First-principles data

PtLi₂Sb (space group F4̄3m), geometry optimized at the r²SCAN level by DFT-r2SCAN -> average carrier speed at the Fermi level 9.09 ×10⁵ m/s
L10 TiAl(111) with one adsorbed O atom per cell, periodic surface cell of 111 Å² by r²SCAN + Boltzmann transport (remark: this method missed its lab check on pure metals) -> surface diffuseness 1 − p (0 = fully specular) 0.861, ⟨Δρ·d⟩ per surface, average over current directions, thick film 15.71 μΩ cm nm, Δρ·d per surface, thick-film limit, I ∥ [11̄0] 12.15 μΩ cm nm, Δρ·d per surface, thick-film limit, I ∥ [112̄] 19.27 μΩ cm nm, diffuse scattering cross-section per defect, σ_diff 3.9 Å², increase in ρt over the clean surface, normalized to 1 defect per nm² 0.71 μΩ cm nm
thermal ALD of Ir on Ir(111) using IrH(PF₃)₄ and (CH₃)₂NNH₂, doses: 10 Pa for 2 s then 100 Pa for 10 s, with 5 s purges by a mean-field microkinetic model on RPBE//rev-vdW-DF2 (worse than guessing on published processes) (remark: this model missed its lab check; no growth of Ir; that may be false, as this functional puts deposition too far uphill) -> net GPC (Ir, 300 °C) 0.00 atoms/nm², net GPC (Ir, 400 °C) 0.00 atoms/nm²
elementary step CH₂NH₂* → CH₂* + NH₂* over the Si termination of hexagonal MoSi₂(101̄1) by r²SCAN+rVV10//rev-vdW-DF2 (remark: the same calculation in rev-vdW-DF2 missed its lab check; the surface itself rearranges) -> reaction barrier measured from the adsorbed reactant 1.30 eV
gaseous Nb(SH)2, name: bis(sulfanyl)niobium by binary-encounter-Bethe (BEB) theory on Hartree-Fock orbitals with an ωB97M-V threshold (remark: not checked against measurements; Hartree-Fock's electronic state may differ from DFT's) -> total ionization cross section at an incident electron energy of 50 eV 13.2 Å², total ionization cross section at an incident electron energy of 70 eV 13.3 Å², total ionization cross section at an incident electron energy of 100 eV 12.4 Å², total ionization cross section at an incident electron energy of 200 eV 9.38 Å², total ionization cross section at an incident electron energy of 500 eV 5.31 Å², total ionization cross section at an incident electron energy of 1000 eV 3.17 Å²
neutral complex [Cu(CHO₂)(H₂O)₂] in water, distorted T-shaped, singlet, ligand bound by 1 carboxyl O; ligand, in any protonation state: formate by ωB97M-V/SMD//B3LYP-D4 with no outer waters -> q_IAO(Cu) 0.72 e, IAO fragment charge of the CHO₂ ligand -0.76 e, mean net charge per inner-sphere water molecule in the intrinsic atomic orbital basis 0.02 e, q_IAO(most positive H) 0.442 e
amorphous In-Ga-Zn oxide (In:Ga:Zn = 10:1:1), In atom (with a share of the trapped electrons; neighbours O at 2.07, 2.11 and 2.13 Å; nearest metal In at 3.17 Å; 3.86 Å from the defect) at an O vacancy holding one H (charge -1; as H on metal; the missing O was bonded to 3 In; nearest metals In at 2.1 Å, In at 2.1 Å, In at 3.1 Å, In at 3.6 Å and Ga at 3.7 Å) by DFT-r2SCAN (remark: not checked against measurements; a learned potential made the glass; it may ionize in a larger cell; metals trap two of the electrons, and in HSE06 such forms are almost never as stable as charge +1; includes a lasting rearrangement of the glass; without the cell's charged background, about 0.2 eV higher per unit of positive charge; with the core hole its sign may differ) -> initial-state In 1s binding energy relative to the average for indium in the defect-free film 0.39 eV, initial-state indium 1s core-electron binding energy minus that of the same atom without the defect 0.28 eV
HfO₂ with the monoclinic P21/c structure and dual cation substitution by Sc (3.12%) and Ta (3.12%), zero pressure, one Hf₃₀ScTaO₆₄ SQS by DFT-HSE06 (remark: not checked against measurements) -> direction-averaged optical permittivity 4.29
a-InGaZnO₄, O atom (neighbours Zn at 1.95 Å (which has 4 O), Zn at 1.97 Å (4 O), In at 2.14 Å (6 O), In at 2.28 Å (6 O)), quenched, defect-free, sample ID 2, 1 eV broadening applied, energy calibrant: measured ZnO peak by LAK with a full core hole on r²SCAN geometries (remark: not checked against measurements; a learned potential made the glass) -> absolute height of the 1st of 2 peaks in the oxygen K-edge absorption spectrum 0.72 Mb, O K-edge absorption cross section at the 2nd of 2 peaks 1.09 Mb
a Si vacancy near the interface of HfO2/SiO2 on Si0.75Ge0.25(001) strained to Si, 7.3 Å into the Si0.75Ge0.25 from interface 1, the upper (001) face of Si0.75Ge0.25 against SiO2, at a site bonded to 2 Ge + 2 Si by HISS (remark: one site in one model; a nearby site is lower; a lower state of another sort isn't counted; not converged with the cell's size; the same calculation in HSE06 missed its lab check) -> +1/0 CTL relative to the Si₀.₇₅Ge₀.₂₅ VBM 0.08 eV
yttrium–rhenium neutral-atom pair in isolation, lowest state identified, negative values mean the rhenium end is negative by scalar-relativistic r²SCAN -> net electric dipole at a pair distance of 0.8 Å 0.30 D, net electric dipole at a pair distance of 0.9 Å -0.23 D, net electric dipole at a pair distance of 1 Å -0.12 D, net electric dipole at a pair distance of 1.1 Å 0.01 D, net electric dipole at a pair distance of 1.2 Å -0.06 D, net electric dipole at a pair distance of 1.3 Å -0.34 D
gas-phase dissociative electron attachment e⁻ + HfCl3(NMe2) → HfCl3⁻ + NMe2 by ωB97M-V//ωB97X-D3(BJ) (remark: not checked against measurements) -> 0 K thermochemical threshold energy 2.87 eV